At the harmonic transition-state theory on rev-vdW-DF2 level, N2H4* dissociation to 2 NH2* on the Mo(321) surface covered with 12.6 NH per nm² (cell cross-section 1.11 nm^2) (remark: this method missed its lab check on clean surfaces' barriers; the barrier may be too high, as the path starts above the reactants' lowest state; any barrier to entering the layer is left out) shows a log10 of the reactive sticking probability at 300 °C, assuming no blocking by the layer of 0.0. According to harmonic transition-state theory on optB88-vdW//rev-vdW-DF2, the decomposition of AlCl3* to AlCl2* + Cl* over Al/Co-terminated CoAl(110) in the presence of coadsorbed CO (6.6 nm⁻²) (cell cross-section 0.91 nm^2) (remark: the same calculation in rev-vdW-DF2 missed its lab check on clean surfaces' barriers; the saddle has no imaginary mode on a rigid slab; the layer rearranges into a higher form than its reference, and a lower one may exist; may be too fast, as any rise to the separated fragments isn't counted) has a log10 of the reactive sticking probability at 300 °C, assuming no blocking by the layer of -2.7. According to harmonic transition-state theory on rev-vdW-DF2, Si3H8(ads) → SiH3SiHSiH3(ads) + H(ads) over Cl-precovered (7.2 per nm²) Ru/Si-terminated RuSi(110) of the CsCl type (cell cross-section 0.97 nm^2) (remark: this method missed its lab check on clean surfaces' barriers; the barrier may be too high, as the path starts above the reactants' lowest state; the surface itself rearranges; any barrier to entering the layer is left out) has a log10 of the reactive sticking probability at 300 °C, assuming no blocking by the layer of 0.0. At the harmonic transition-state theory on RPBE//rev-vdW-DF2 level, the Ni(PF3)4* → Ni(PF3)3* + PF3* step on a mixed Al/Ni-terminated NiAl(110) slab carrying 7.3 co-adsorbed CH3 per nm² (cell cross-section 1.64 nm^2) (remark: may be too fast, as any rise to the separated fragments isn't counted) shows a log10 of the reactive sticking probability at 300 °C, assuming no blocking by the layer of -18.3. At the harmonic transition-state theory on RPBE//rev-vdW-DF2 level, the dissociation of adsorbed Si3H8 into adsorbed SiH3SiHSiH3 and H on the Ni-covered, Si-terminated NiSi2(111) surface (15.6 Ni nm⁻²) (cell cross-section 1.15 nm^2) (remark: the barrier may be far too high, as the path may not begin at the reactant's lowest pose) shows a log10 of the reaction probability per incident gas molecule at 300 °C of 0.0. According to harmonic transition-state theory on RPBE//rev-vdW-DF2, HCOOH* decomposition to HCOO* + H* over Ir(211) in the presence of coadsorbed ethylcyclopentadienyl (EtCp) at 1.6 nm⁻² (cell cross-section 1.82 nm^2) (remark: any barrier to entering the layer is left out) has a log10 of the reactive sticking probability at 300 °C, assuming no blocking by the layer of -1.1. According to harmonic transition-state theory on RPBE//rev-vdW-DF2, the surface reaction Ta(CH3)3Cl2* → Ta(CH3)3Cl* + Cl* over Al-terminated Al3Ta(110) with a preadsorbed Cl density of 7.2 per nm² (cell cross-section 1.4 nm^2) (remark: the layer has a lower arrangement that the search missed; the barrier may be far too high, as the path may not begin at the reactant's lowest pose; the surface itself rearranges; counts from the reactant's rearranged layer; may include a further rebuilding of the surface; only an estimate, as no saddle converged; may be too fast, as any rise to the separated fragments isn't counted) has a log10 of the reactive sticking probability at 300 °C, assuming no blocking by the layer of -18.2. According to harmonic transition-state theory on optB88-vdW//rev-vdW-DF2, the surface reaction RhCl(PF3)2(ads) → RhCl(PF3)(ads) + PF3(ads) on CH3-covered Rh(111) (6.4 CH3 per nm²) (cell cross-section 1.57 nm^2) (remark: the same calculation in rev-vdW-DF2 missed its lab check on clean surfaces' barriers; the barrier may be too high, as the path starts above the reactants' lowest state; any barrier to entering the layer is left out; may be too fast, as any rise to the separated fragments isn't counted) has a log10 of the reactive sticking probability at 300 °C, assuming no blocking by the layer of 0.0. At the harmonic transition-state theory on optB88-vdW//rev-vdW-DF2 level, AlCl3* dissociation to AlCl2* and Cl* on the Al/Sc-terminated Al3Sc(111) surface at a preadsorbed Al coverage of 16.4 nm⁻² (cell cross-section 1.16 nm^2) (remark: the same calculation in rev-vdW-DF2 missed its lab check on clean surfaces' barriers; the surface itself rearranges; may be too fast, as any rise to the separated fragments isn't counted; further bonds break past the saddle) shows a log10 of the reaction probability per incident gas molecule at 300 °C of 0.0. At the harmonic transition-state theory on r²SCAN+rVV10//rev-vdW-DF2 level, dissociation of adsorbed SiH3N(CH3)2 into adsorbed N(CH3)2 and SiH3 on the Si-terminated (111) surface of C54 TiSi2 carrying 1.7 C6H6 per nm² (cell cross-section 1.82 nm^2) (remark: the same calculation in rev-vdW-DF2 missed its lab check on clean surfaces' barriers; the barrier may be too high, as the path starts above the reactants' lowest state; any barrier to entering the layer is left out; may be too fast, as any rise to the separated fragments isn't counted) shows a log10 of the reactive sticking probability at 300 °C, assuming no blocking by the layer of -0.3. At the harmonic transition-state theory on RPBE//rev-vdW-DF2 level, the dissociation of adsorbed AlH(CH3)2 into adsorbed Al(CH3)2 and H on the Cl-covered, Al-terminated Al3Ti(110) surface (10.0 Cl nm⁻²) (cell cross-section 1.4 nm^2) (remark: the layer has a lower arrangement that the search missed; the barrier may be far too high, as the path may not begin at the reactant's lowest pose; the saddle has no imaginary mode on a rigid slab; the surface itself rearranges; may include a further rebuilding of the surface; any barrier to entering the layer is left out) shows a log10 of the reactive sticking probability at 300 °C, assuming no blocking by the layer of -5.1. At the harmonic transition-state theory on rev-vdW-DF2 level, N2H4* decomposition to NH2NH* + H* over Ru(10-15) in the presence of coadsorbed ethylcyclopentadienyl (EtCp) at 1.8 nm⁻² (cell cross-section 1.69 nm^2) (remark: this method missed its lab check on clean surfaces' barriers; any barrier to entering the layer is left out) shows a log10 of the reactive sticking probability at 300 °C, assuming no blocking by the layer of 0.0. At the harmonic transition-state theory on r²SCAN+rVV10//rev-vdW-DF2 level, the reaction Co(Me-amd)2* → Co(CH3NC(CH2)NCH3)(Me-amd)* + H* on Si-terminated CoSi2(111) precovered with 8.1 Cl per nm² (1.49 nm² cell, Me-amd: N,N'-dimethylacetamidinate) (remark: the same calculation in rev-vdW-DF2 missed its lab check on clean surfaces' barriers; the surface itself rearranges; may be too fast, as any rise to the separated fragments isn't counted; may be bound too weakly, as this method favours another spin) shows a log10 of the reactive sticking probability at 300 °C, assuming no blocking by the layer of -14.3. At the harmonic transition-state theory on optB88-vdW//rev-vdW-DF2 level, SiCl4(ads) → SiCl3(ads) + Cl(ads) on Si-terminated RhSi(011), MnP structure with axes b < a < c, at an F precoverage of 10.1 nm⁻² (cell cross-section 1.58 nm^2) (remark: the same calculation in rev-vdW-DF2 missed its lab check on clean surfaces' barriers; the layer has a lower arrangement that the search missed; the saddle has no imaginary mode on a rigid slab; the surface itself rearranges; counts from the reactant's rearranged layer; the top may be too high, as its layer is in a higher form than the reactant's; may include a further rebuilding of the surface; the saddle is mainly another motion than the bond's breaking; may be too fast, as any rise to the separated fragments isn't counted) shows a log10 of the reactive sticking probability at 300 °C, assuming no blocking by the layer of -16.6. At the harmonic transition-state theory on RPBE//rev-vdW-DF2 level, the reaction HCl* → Cl* + H* on Si-terminated Mo3Si(110) precovered with 8.9 C per nm² (1.35 nm² cell) (remark: the surface itself rearranges; may include a further rebuilding of the surface; any barrier to entering the layer is left out) shows a log10 of the reactive sticking probability at 300 °C, assuming no blocking by the layer of -5.7. According to harmonic transition-state theory on optB88-vdW//rev-vdW-DF2, Si3H8* → SiH3SiH2SiH2* + H* on Br-precovered, Si-terminated tetragonal MoSi2(112) (6.5 Br/nm²) (cell cross-section 1.24 nm^2) (remark: the same calculation in rev-vdW-DF2 missed its lab check on clean surfaces' barriers; the layer has a lower arrangement that the search missed; the surface itself rearranges; the layer rearranges into a higher form than its reference, and a lower one may exist) has a log10 of the reactive sticking probability at 300 °C, assuming no blocking by the layer of -9.8. According to harmonic transition-state theory on rev-vdW-DF2, the reaction Co(iPr-amd)2* → Co(CH3CH(CH2)NC(CH3)NCH(CH3)CH3)(iPr-amd)* + H* on Co/Si-terminated CoSi(100) precovered with 3.8 I per nm² (1.56 nm² cell, iPr-amd: N,N'-diisopropylacetamidinate) (remark: this method missed its lab check on clean surfaces' barriers; the barrier may be too high, as the path starts above the reactants' lowest state; the search may have missed a lower arrangement of the layer; any barrier to entering the layer is left out; may be too fast, as any rise to the separated fragments isn't counted) has a log10 of the reactive sticking probability at 300 °C, assuming no blocking by the layer of 0.0. According to harmonic transition-state theory on RPBE//rev-vdW-DF2, cleavage of WOF4* into WF4* + O* on a tetragonal WSi2(112) slab terminated by Si and pre-covered by 3.2 N(CH3)2 per nm² (cell cross-section 1.24 nm^2) (remark: the barrier may be too high, as the path starts above the reactants' lowest state; the surface itself rearranges; a lower path, on which other bonds change too, may exist; any barrier to entering the layer is left out; only an estimate, as no saddle converged; may be too fast, as any rise to the separated fragments isn't counted; further bonds break past the saddle) has a log10 of the reactive sticking probability at 300 °C, assuming no blocking by the layer of -23.6. According to harmonic transition-state theory on r²SCAN+rVV10//rev-vdW-DF2, the reaction AlH3(N(CH3)3)* → AlH3* + N(CH3)3* on Al/Ir-terminated IrAl(110) precovered with 6.8 Cl per nm² (cell cross-section 1.02 nm^2) (remark: the same calculation in rev-vdW-DF2 missed its lab check on clean surfaces' barriers; any barrier to entering the layer is left out; may be too fast, as any rise to the separated fragments isn't counted) has a log10 of the reactive sticking probability at 300 °C, assuming no blocking by the layer of 0.0. At the harmonic transition-state theory on RPBE//rev-vdW-DF2 level, the reaction Ti(N(CH3)2)2Cl2* → Ti(CH3NCH2)(N(CH3)2)Cl2* + H* on Al-terminated γ-TiAl(110) precovered with 3.7 N(CH3)2 per nm² (cell cross-section 1.37 nm^2) (remark: may include the slab's own magnetism; the program warned about an electronic state; no saddle was found on the path; may be too fast, as any rise to the separated fragments isn't counted) shows a log10 of the reactive sticking probability at 300 °C, assuming no blocking by the layer of -22.3.